Computed values

According to harmonic transition-state theory on r2SCAN+rVV10//rev-vdW-DF2, *Ir(CH₂CHCHCH₂) + *O → *Ir(CH₂CHCHCH) + *OH on Ir(100) (remark: the same calculation in rev-vdW-DF2 missed its lab check on barriers) has a log10 k_fwd (s⁻¹ per site, unit coverages) at 200 °C of 3.5, a log10 k_fwd (s⁻¹ per site, unit coverages) at 300 °C of 5.2, a log10 k_fwd (s⁻¹ per site, unit coverages) at 400 °C of 6.3 and a log10 k_b (s⁻¹ per site, unit coverages) at 300 °C of 3.1. At the harmonic transition-state theory on optB88-vdW//rev-vdW-DF2 level, the conversion of the ethyl ligand to ethylidene, Ru(C2H5)Cp(CO)2* → Ru(CH3CH)Cp(CO)2* + H*, on Ru(101̄5) bearing 4.1 C₂H₅ per nm² (cell cross-section 1.69 nm^2) (remark: the same calculation in rev-vdW-DF2 missed its lab check on clean surfaces' barriers; may be too fast, as any rise to the separated fragments isn't counted) shows a log10 of the rate constant of the forward reaction in s⁻¹ at 200 °C of 12.8, a log10 of the rate constant of the forward reaction in s⁻¹ at 300 °C of 12.9 and a log10 of the rate constant of the forward reaction in s⁻¹ at 400 °C of 12.9.